DFT results

Q: What does r2SCAN give for HfZrTiNiPd3As4 (Pm, no. 6)?
A: The volume is 17.1 Å³ per atom.

Q: What does r2SCAN give for NbPd6Cu (P4/mmm, no. 123)?
A: The volume is 14.8 Å³ per atom.

Task: estimate the r2SCAN result for Fe2ZnAl (P4/mmm, no. 123) (remark: elastically unstable).
Answer: elastic constant (C11) 152 GPa, elastic constant (C12) 160 GPa, elastic constant (C13) 99.9 GPa, elastic constant (C33) 210 GPa, elastic constant (C44) 89.8 GPa and elastic constant (C66) 152 GPa

Q: What does r2SCAN+rVV10 give for Sr2SnGeSe5 (Cmc2_1, no. 36)?
A: The bulk modulus is 40 GPa.

Task: estimate the r2SCAN result for Ba5In2Ge (I4/mcm, no. 140).
Answer: plasma frequency 1.69 eV, rms Fermi velocity 3.17 ×10⁵ m/s, resistivity times mean free path 59.1 ×10⁻¹⁶ Ω m², lowest plasma frequency 1.09 eV, highest plasma frequency 1.91 eV and resistivity times mean free path along best axis 46.4 ×10⁻¹⁶ Ω m²

Task: estimate the r2SCAN+rVV10 result for C14H20ClIrN2S (P-1, no. 2).
Answer: distance to the next valence band 0.01 eV

Q: What does r2SCAN+rVV10 give for C9H7BrCuN3O2 (P-1, no. 2)?
A: The electron mass (at 25° from [1−10]) is 3.2 m_e, the electron mass (at 36° from [110]) is 7.4 m_e and the electron mass (at 30° from [101]) is 9.7 m_e.

Task: estimate the r2SCAN result for La6Ru2RhPt (R3, no. 146).
Answer: unscreened plasma energy of free electrons 2.51 eV, least unscreened plasma energy over polarisations 2.39 eV, lowest plasmon 10.28 eV, sunlight absorbed by an opaque piece 45 %, daylight through a 10 nm film 22 % and width of hyperbolic range 0.00 eV

Q: What does r2SCAN+rVV10 give for Sr3As2O (Pbam, no. 55)?
A: The mean Bader charge (Sr) is 1.44 e, the mean Bader charge (As) is -1.39 e and the mean Bader charge (O) is -1.53 e.

Task: estimate the r2SCAN result for NbNi8 (I4/mmm).
Answer: bulk modulus 223 GPa

Q: What does r2SCAN give for CaTi2Ir3 (P4/mmm)?
A: The shear modulus is 76.5 GPa, the Young's modulus is 197 GPa, the Poisson ratio is 0.29, the density is 11.9 g/cm³, the hydrostatic bulk modulus is 154 GPa and the universal anisotropy index is 0.18.

Task: estimate the r2SCAN shifted to the HSE06 gap result for Ba2Co3N2 (Cmce, no. 64).
Answer: refractive index at 589 nm (along a) 2.44, refractive index at 589 nm (along b) 3.02 and refractive index at 589 nm (along c) 2.46

Q: What does r2SCAN give for K2SiO2(NH2)2 (P2_1/c, no. 14)?
A: The formation energy is -1.25 eV per atom.

Q: What does r2SCAN+rVV10 give for PuI3 (R-3, no. 148)?
A: The largest spin moment within a sphere is 4.92 μB.

Task: estimate the r2SCAN result for UPb (I41/amd).
Answer: mean Bader charge (U) 1.04 e and mean Bader charge (Pb) -1.04 e

Q: What does HSE06 give for FrCuUSe3 (Cmcm, no. 63)?
A: The calculated band gap is 2.11 eV.